First-principles data

Calculations on gaseous Mo(allyl)(CO)2 (name: (allyl)dicarbonylmolybdenum) with binary-encounter-Bethe (BEB) theory on Hartree-Fock orbitals with an ωB97M-V threshold (remark: not checked against measurements; Hartree-Fock's electronic state may differ from DFT's; a ground state's spin is unsure) yield a Maxwellian electron-impact ionization rate coefficient at Te = 2 eV of 9.8e-16 m³/s, a Maxwellian electron-impact ionization rate coefficient at Te = 3 eV of 5.7e-15 m³/s, a Maxwellian electron-impact ionization rate coefficient at Te = 5 eV of 2.9e-14 m³/s and a Maxwellian electron-impact ionization rate coefficient at Te = 10 eV of 1.3e-13 m³/s.
Calculations on gaseous TaO(NH2) (name: amidooxotantalum) with binary-encounter-Bethe (BEB) theory on Hartree-Fock orbitals with an ωB97M-V threshold (remark: not checked against measurements; Hartree-Fock's electronic state may differ from DFT's; spin-contaminated) yield a Maxwellian electron-impact ionization rate coefficient at Te = 2 eV of 9e-16 m³/s, a Maxwellian electron-impact ionization rate coefficient at Te = 3 eV of 4.5e-15 m³/s, a Maxwellian electron-impact ionization rate coefficient at Te = 5 eV of 2e-14 m³/s and a Maxwellian electron-impact ionization rate coefficient at Te = 10 eV of 7.7e-14 m³/s.
With binary-encounter-Bethe (BEB) theory on Hartree-Fock orbitals with an ωB97M-V threshold, we obtain for gaseous 1,4-C6H4F2 (name: 1,4-difluorobenzene) (remark: not checked against measurements) a Maxwellian electron-impact ionization rate coefficient at Te = 2 eV of 3.1e-16 m³/s, a Maxwellian electron-impact ionization rate coefficient at Te = 3 eV of 2.2e-15 m³/s, a Maxwellian electron-impact ionization rate coefficient at Te = 5 eV of 1.4e-14 m³/s and a Maxwellian electron-impact ionization rate coefficient at Te = 10 eV of 7.5e-14 m³/s.
With binary-encounter-Bethe (BEB) theory on Hartree-Fock orbitals with an ωB97M-V threshold, we obtain for gaseous GaH3(NHMe2) (name: (dimethylamine)trihydridogallium) (remark: not checked against measurements) a Maxwellian electron-impact ionization rate coefficient at Te = 2 eV of 3.6e-16 m³/s, a Maxwellian electron-impact ionization rate coefficient at Te = 3 eV of 2.8e-15 m³/s, a Maxwellian electron-impact ionization rate coefficient at Te = 5 eV of 1.7e-14 m³/s and a Maxwellian electron-impact ionization rate coefficient at Te = 10 eV of 8.5e-14 m³/s.
Calculations on gaseous Si(NCO) (name: (isocyanato)silicon) with binary-encounter-Bethe (BEB) theory on Hartree-Fock orbitals with an ωB97M-V threshold (remark: not checked against measurements) yield a Maxwellian electron-impact ionization rate coefficient at Te = 2 eV of 7.4e-16 m³/s, a Maxwellian electron-impact ionization rate coefficient at Te = 3 eV of 3.5e-15 m³/s, a Maxwellian electron-impact ionization rate coefficient at Te = 5 eV of 1.5e-14 m³/s and a Maxwellian electron-impact ionization rate coefficient at Te = 10 eV of 6.2e-14 m³/s.
Calculations on gaseous AlMe2(StBu) (name: (tert-butanethiolato)dimethylaluminium) with binary-encounter-Bethe (BEB) theory on Hartree-Fock orbitals with an ωB97M-V threshold (remark: not checked against measurements) yield a Maxwellian electron-impact ionization rate coefficient at Te = 2 eV of 6.5e-16 m³/s, a Maxwellian electron-impact ionization rate coefficient at Te = 3 eV of 5e-15 m³/s, a Maxwellian electron-impact ionization rate coefficient at Te = 5 eV of 3.2e-14 m³/s and a Maxwellian electron-impact ionization rate coefficient at Te = 10 eV of 1.6e-13 m³/s.
With binary-encounter-Bethe (BEB) theory on Hartree-Fock orbitals with an ωB97M-V threshold, we obtain for gaseous MoOCl2 (name: dichlorooxomolybdenum) (remark: not checked against measurements; Hartree-Fock's electronic state may differ from DFT's) a Maxwellian electron-impact ionization rate coefficient at Te = 2 eV of 1.6e-16 m³/s, a Maxwellian electron-impact ionization rate coefficient at Te = 3 eV of 1.6e-15 m³/s, a Maxwellian electron-impact ionization rate coefficient at Te = 5 eV of 1.2e-14 m³/s and a Maxwellian electron-impact ionization rate coefficient at Te = 10 eV of 7.1e-14 m³/s.
With binary-encounter-Bethe (BEB) theory on Hartree-Fock orbitals with an ωB97M-V threshold, we obtain for gaseous Mn(CO)4 (name: tetracarbonylmanganese) (remark: not checked against measurements; its ionization threshold is unsure; Hartree-Fock's electronic state may differ from DFT's; a ground state's spin is unsure) a Maxwellian electron-impact ionization rate coefficient at Te = 2 eV of 6.1e-16 m³/s, a Maxwellian electron-impact ionization rate coefficient at Te = 3 eV of 3.1e-15 m³/s, a Maxwellian electron-impact ionization rate coefficient at Te = 5 eV of 1.5e-14 m³/s and a Maxwellian electron-impact ionization rate coefficient at Te = 10 eV of 7.4e-14 m³/s.
With binary-encounter-Bethe (BEB) theory on Hartree-Fock orbitals with an ωB97M-V threshold, we obtain for gaseous CoClBr (name: bromochlorocobalt) (remark: not checked against measurements; Hartree-Fock's electronic state may differ from DFT's) a Maxwellian electron-impact ionization rate coefficient at Te = 2 eV of 2.2e-16 m³/s, a Maxwellian electron-impact ionization rate coefficient at Te = 3 eV of 2e-15 m³/s, a Maxwellian electron-impact ionization rate coefficient at Te = 5 eV of 1.4e-14 m³/s and a Maxwellian electron-impact ionization rate coefficient at Te = 10 eV of 7.2e-14 m³/s.
With binary-encounter-Bethe (BEB) theory on Hartree-Fock orbitals with an ωB97M-V threshold, we obtain for gaseous C3H6 (name: propene) (remark: not checked against measurements) a Maxwellian electron-impact ionization rate coefficient at Te = 2 eV of 1.7e-16 m³/s, a Maxwellian electron-impact ionization rate coefficient at Te = 3 eV of 1.4e-15 m³/s, a Maxwellian electron-impact ionization rate coefficient at Te = 5 eV of 9.3e-15 m³/s and a Maxwellian electron-impact ionization rate coefficient at Te = 10 eV of 5.1e-14 m³/s.
With binary-encounter-Bethe (BEB) theory on Hartree-Fock orbitals with an ωB97M-V threshold, we obtain for gaseous Me2C=CH2 (name: isobutene) (remark: not checked against measurements) a Maxwellian electron-impact ionization rate coefficient at Te = 2 eV of 2.4e-16 m³/s, a Maxwellian electron-impact ionization rate coefficient at Te = 3 eV of 1.9e-15 m³/s, a Maxwellian electron-impact ionization rate coefficient at Te = 5 eV of 1.2e-14 m³/s and a Maxwellian electron-impact ionization rate coefficient at Te = 10 eV of 6.7e-14 m³/s.
Calculations on gaseous GaMe2(OiPr) (name: isopropoxodimethylgallium) with binary-encounter-Bethe (BEB) theory on Hartree-Fock orbitals with an ωB97M-V threshold (remark: not checked against measurements) yield a Maxwellian electron-impact ionization rate coefficient at Te = 2 eV of 3e-16 m³/s, a Maxwellian electron-impact ionization rate coefficient at Te = 3 eV of 2.7e-15 m³/s, a Maxwellian electron-impact ionization rate coefficient at Te = 5 eV of 2e-14 m³/s and a Maxwellian electron-impact ionization rate coefficient at Te = 10 eV of 1.1e-13 m³/s.